free-standing (101) slab of polar orthorhombic (Pca21) ZrO$_2$ with 8 cation layers, polar axis along c, under -1.5% biaxial strain, 1 OH⁻ adsorbed on the positive surface and 1 H⁺ on the negative surface per 36 Å² cell
functional: r²SCAN+rVV10
remark: not checked against measurements
mean nearest-neighbor cation–anion distance in cation layer 7 from the polarization's positive face: 2.128 Å
mean nearest-neighbor cation–anion distance in cation layer 8 from the polarization's positive face: 2.074 Å

free-standing (011) slab of polar orthorhombic (Pca21) Hf$_{0.5}$Zr$_{0.5}$O$_2$ with 8 cation layers, polar axis ∥ c, alternating Hf/Zr planes, 1 × (O → 2 F) per face per 37 Å², +/− faces from as-cut P
functional: r²SCAN+rVV10
remark: not checked against measurements; the film left that phase as it relaxed, and what it became depends on the search
mean nearest-neighbor cation–anion distance in cation layer 7 from the polarization's positive face: 2.139 Å
mean nearest-neighbor cation–anion distance in cation layer 8 from the polarization's positive face: 2.075 Å

free-standing (011) slab of polar orthorhombic (Pca21) HfO$_2$ with 8 cation layers, 1×2 slab, polar c axis, OH⁻ and H⁺ adsorbed on the positive and negative faces respectively, 3 of each per 74 Å² cell
functional: r²SCAN+rVV10
remark: not checked against measurements; it may have no barrier to the lower form; only metastable
mean nearest-neighbor cation–anion distance in cation layer 7 from the polarization's positive face: 2.126 Å
mean nearest-neighbor cation–anion distance in cation layer 8 from the polarization's positive face: 2.059 Å